DFT results

Formula, System, Method, Result
m-hafnia, "Y_Hf–Nb_Hf pair, charge -1, spin 1/2, about C1 symmetry, nucleus: Hf with 7 O at 2.04 to 2.24 Å, 3.4 Å from the atom with the most spin", r²SCAN on HSE06 geometries, Voronoi spin population of the atom 0.007 electrons
α-cristobalite SiO2(101) at a hydroxyl coverage of 4.9 nm⁻² (one OH per silanol Si), "reaction O-Al(NMe2)2* + NH3 → O-Al(NH2)(NMe2)* + HNMe2 (co-reactant's ligand exchange; following O-H* + Al(NMe2)3 → O-Al(NMe2)2* + HNMe2; the grafted Al is bonded to one O and one OH of the surface), in-plane supercell area of 1.63 nm²", r²SCAN+rVV10, "outward dipole of the supercell after the reaction and removal of any gaseous by-product, minus that of the pre-reaction surface 0.11 e Å"